Simulation summary

formula, space group, system, functional, remark, isotropic ⁹¹Zr HFCC [MHz]
monoclinic zirconium dioxide, "P2_1/c, no. 14", "Te dopant on an O site (TeO), charge +1, spin 1/2, on the O site with 3 Zr at a mean 2.09 Å, about C1 symmetry, nucleus: Zr with 6 O at 2.04 to 2.31 Å and 1 Te at 2.71 Å, 2.71 Å from the atom with the most spin", HSE06, this charge is never the stable one; the isotropic part is numerically unsure by about 3 MHz; the isotropic part lacks core polarization, -61.6
HfZrO4 (HZO), "Pc, no. 7", "Sb dopant on a Hf site (SbHf), polar orthorhombic phase, Hf and Zr in alternate (001) planes, charge 0, spin 1/2, about C1 symmetry, nucleus: Zr with 7 O at 2.05 to 2.31 Å, 3.6 Å from the atom with the most spin", DD-PBE0 on HSE06 geometries, this charge is never the stable one; the isotropic part is numerically unsure by about 3 MHz; the isotropic part lacks core polarization, 3.59
zircon (ZrSiO4), -, "O vacancy defect complexed with a N dopant on an O site (VO–NO), charge 0, spin 1/2, about Cs symmetry, nucleus: Zr with 1 N at 2.11 Å and 7 O at 2.14 to 2.34 Å, 3.55 Å from the atom with the most spin", HSE06, this charge is never the stable one; the isotropic part is numerically unsure by about 3 MHz; the isotropic part lacks core polarization, -39.7
HfO2 (hafnia), "Pca2_1, no. 29", "Zr dopant on a Hf site complexed with an Y dopant on a Hf site (ZrHf–YHf), charge 0, spin 1/2, about C1 symmetry, nucleus: Zr with 7 O at 2.04 to 2.25 Å, part of the defect, 4.38 Å from the atom with the most spin", HSE06, the isotropic part is numerically unsure by about 3 MHz; the electron may be partly the host's own; the isotropic part lacks core polarization, -0.22